Simulation summary

Formula  Space group  Case  Functional  Remark  Result
HfAuSi2  P4/nmm, No. 129  -  SevenNet-l3i5 (machine-learned potential)  -  lowest zone-centre optic mode frequency (negative when imaginary) -47.39 cm^-1
MnAgIn2Te4  I-42m, No. 121  -  PET-OMat-S (machine-learned potential)  without LO-TO splitting  highest phonon wavenumber at q = 0 (without LO–TO splitting) 181 cm^-1
C5H4N2O3S2  P-1, No. 2  at p = 2 GPa  HSE06+D3  -  theoretical E_g 3.00 eV
CsKGe2H6  Pm, No. 6  -  LDA  -  formation energy -0.30 eV/atom
HfPt2Se3Te3  P3m1, No. 156  -  rVV10  -  bulk modulus B_0 44 GPa
RuRh2In3  I4/mmm, No. 139  (001)-plane biaxial strain: +1.5%  WC  -  N(E) within ~0.4 eV of E_F 0.370 states/eV per atom
Mg4Pd2GaAl  P-6  -  r2SCAN  -  density 4.720 g/cm³; ⟨d_NN⟩ 2.689 Å; cell parameter a 7.593 Å; cell length c 8.600 Å
Cd2GeO4  I4/mmm, No. 139  -  BEEF-vdW  -  bulk modulus B_0 143 GPa